First-principles data

| Crystal | Case | Method | Remark | Result |
|---|---|---|---|---|
| Cr on S's site in free-standing monolayer 2H-MoS2 | - | r²SCAN+rVV10 | such values missed their lab check | trap level E_t − E_v (0/1+) 0.28 eV; trap depth E_c − E_t (0/1+) 1.48 eV; ε(+1/0) − E_vac -5.88 eV; trap level E_t − E_v (1-/0) 1.30 eV; trap depth E_c − E_t (1-/0) 0.47 eV; ε(0/-1) − E_vac -4.86 eV |
| Ir(111) slab with a NH2 adsorbate layer | 1.03 nm² of surface per periodic cell | r²SCAN+rVV10//rev-vdW-DF2 | - | E_form per adsorbate (mean, 15.5 nm⁻², reference states NH3(g), H2(g)) 0.16 eV |
| reaction Ti(C6H6)* → Ti(cyclo[CCHCHCHCHCH])* + H* on N/Ti-terminated TiN(100) | - | optB88-vdW//rev-vdW-DF2 | this method puts whole depositions too far uphill | reaction energy with each species adsorbed separately 1.01 eV |
| amorphous WO3 slab with a surface OH density of 4.1 per nm², modeling the native oxide on tungsten | reaction C2H3O2* + H* → AcOH at a full inhibitor layer of acetic acid (bound by AcOH + OH* → C2H3O2* + H2O; 3.4 per nm²), cell footprint 1.46 nm² | transition-state theory on optB88-vdW//r²SCAN+rVV10 | r2SCAN+rVV10 missed its lab check on layers' densities and losses; a higher saddle may lie on the way; one patch of a glass that a learned potential made | Arrhenius E_a,fwd at 250 °C 0.73 eV; lg(k_forward/s⁻¹) at 250 °C 5.5; log10 k_r (reverse reaction, k_r in s⁻¹) at 250 °C 12.5 |
| Se⁺ + S⁻ ion-pair channel in gas-phase electron–SeS collisions | - | CCSD(T)//ωB97X-D3(BJ) | not checked against measurements | thermodynamic threshold energy at 0 K 11.24 eV |
| the gas-phase dissociative ionization e⁻ + ZnMe(Me-amd) → Zn(Me-amd)⁺ + CH3 + 2 e⁻ | Me-amd: N,N'-dimethylacetamidinato | ωB97M-V//ωB97X-D3(BJ) | not checked against measurements | thermodynamic threshold energy at 0 K 9.72 eV |
| wurtzite AlN with Ca on 8.33% of the cation sites and Si on 8.33% of the cation sites | (0001) film at -1% biaxial strain, one quasi-random Al40Ca4Si4N48 cell, single domain | r²SCAN | the same calculation in r2SCAN+rVV10 missed its lab check | d33,f (clamped film, out-of-plane) 3.56 pm/V |
| the gas-phase reaction Mo(iPr-amd)3 → Mo(iPr-amd)2 + iPr-amd | iPr-amd: N,N'-diisopropylacetamidinato | a collision-limit estimate on ωB97M(2)//PBE0-D3(BJ) | not checked against measurements | upper limit of log10 k∞ (k∞ in s⁻¹) at 200 °C -20.9; upper limit of log10 k∞ (k∞ in s⁻¹) at 300 °C -13.3; upper limit of log10 k∞ (k∞ in s⁻¹) at 400 °C -8.0 |
| C6H6/β-Mo2N(001) (mixed Mo/N termination) | - | detailed balance with unit sticking on rev-vdW-DF2 | this method missed its lab check on binding energies | log10 of the rate constant for desorption in s⁻¹ at 200 °C -10.1; log10 of the rate constant for desorption in s⁻¹ at 300 °C -5.3; log10 of the rate constant for desorption in s⁻¹ at 400 °C -2.1 |
| tetragonal (P42/nmc) ZrO2 with La on 6.25% of the cation sites, Al on 6.25% of the cation sites and compensating vacancies on 3.12% of the O sites | stress-free, one quasi-random Zr28La2Al2O62 cell | GGA-PBEsol | not checked against measurements; the tetragonal cell is distorted, and is tetragonal only on average | shortest edge length of the pseudo-cubic unit cell 5.103 Å; intermediate pseudocubic lattice parameter 5.108 Å; long-axis lattice parameter of the pseudocubic cell 5.161 Å |
| gaseous SnCl2(OMe2)⁺ | doublet, cation of: dichloro(dimethyl ether)tin | ωB97X-D3(BJ) | - | Hirshfeld partial charge on tin 0.71 e; partial charge per Cl atom (Hirshfeld) -0.05 e; Hirshfeld charge on the dimethyl ether ligand 0.40 e; unpaired spin population on tin from Hirshfeld analysis 0.57; Hirshfeld atomic spin population of each Cl 0.18; Hirshfeld spin population on the dimethyl ether ligand 0.07 |
| Cl atom transfer from adsorbed SiClI to the Si-terminated (112) surface of tetragonal MoSi2, leaving SiI* | - | RPBE//rev-vdW-DF2 | not checked against measurements; the surface itself rearranges | reaction energy with each species adsorbed separately -0.45 eV |
| Hf-doped Mo(110) (one substitutional dopant, site 2.1 Å below the surface) | - | r²SCAN+rVV10 on rescaled rev-vdW-DF2 geometries | the same calculation in rev-vdW-DF2 missed its lab check on pure metals | Hf_Mo defect formation energy with chemical potentials from solid Hf and solid Mo -0.44 eV; segregation energy relative to the equivalent site 4.4 Å below the surface (negative if this site is favored) 0.08 eV |
| bare amorphous InGaZnO4 | etch step (*F)2(*O)2(*OH)GaF → the surface without it + GaF3(g) (GaF3 leaving; once the site has reacted with 3 HF), 1.16 nm² cell | r²SCAN+rVV10 | one patch of a glass that a learned potential made; other bonds change too; the saddle covers only part of the step; the saddle may be that of another motion | zero-point-energy contribution to the activation barrier -0.03 eV |
| decomposition of adsorbed CHNH2 to adsorbed NH2 and adsorbed CH on Al-terminated θ-CuAl2(001) | - | r²SCAN+rVV10//rev-vdW-DF2 | the same calculation in rev-vdW-DF2 missed its lab check | forward activation barrier from the adsorbed reactant 1.21 eV |
| gas-phase reaction Zr(OEt)4 + H2S → Zr(OEt)3(SH) + EtOH | - | ωB97M(2)//PBE0-D3(BJ) | not checked against measurements | ΔrH(298 K) 36.3 kJ mol⁻¹ |